Calculated properties

Compound	Method	Result
Pm-3m ScAl3(111) on R-3m Ba3P2O8(0001)	r2SCAN+rVV10	minimum atom–atom distance between film and substrate 2.20 Å; potential step due to the interface dipole 3.38 eV
YSi2(001) (I4_1/amd)/FeCo(110) (Pm-3m)	r2SCAN+rVV10	work of interfacial separation 3.33 J/m^2; minimum atom–atom distance between film and substrate 2.16 Å; contact potential difference -0.48 eV